DFT results

r2SCAN+rVV10 predicts that an unsupported (110) nanosheet comprising 8 cationic layers of orthorhombic Pca21-HfO2 (polar axis c, with 1 HCl taken up on each face per 36 Å² cell) (remark: not checked against measurements) has a mean bond length in cation plane 1 from each surface, averaged over both sides of 2.126 angstrom, a mean bond length in cation plane 2 from each surface, averaged over both sides of 2.125 angstrom, a mean bond length in cation plane 3 from each surface, averaged over both sides of 2.126 angstrom and a mean bond length in cation plane 4 from each surface, averaged over both sides of 2.130 angstrom.
r2SCAN+rVV10 predicts that a substrate-free cubic CeO2 film (Fm-3m fluorite phase, (110) orientation, 8 cation layers) (with 4 H2O taken up on each face per 42 Å² cell) (remark: not checked against measurements) has a mean bond length in cation plane 1 from each surface, averaged over both sides of 2.342 angstrom, a mean bond length in cation plane 2 from each surface, averaged over both sides of 2.339 angstrom, a mean bond length in cation plane 3 from each surface, averaged over both sides of 2.353 angstrom and a mean bond length in cation plane 4 from each surface, averaged over both sides of 2.348 angstrom.